Simulation summary

Task: estimate the DFT-r2SCAN result for Pr5Tl3 (No. 140).
Answer: total magnetic moment μ_tot excluding 4f electrons 0.45 μB per formula unit, μ₀M (excl. 4f moments) 0.020 T and percent spin polarization at the Fermi level excluding 4f moments 18

Task: estimate the DFT-r2SCAN result for Sm2MnGa6 (No. 225).
Answer: total magnetic moment μ_tot excluding 4f electrons 2.66 μB per formula unit, μ₀M (excl. 4f moments) 0.18 T and percent spin polarization at the Fermi level excluding 4f moments 3

Task: estimate the DFT-r2SCAN result for Sr3Sm2PuN6 (C2/m).
Answer: total magnetic moment μ_tot excluding 4f electrons 2 μB per formula unit and μ₀M (excl. 4f moments) 0.12 T

Q: What does r2SCAN+U give for Sm2NiSnO6 (No. 14)?
A: The total magnetic moment μ_tot excluding 4f electrons is 0.00 μB per formula unit.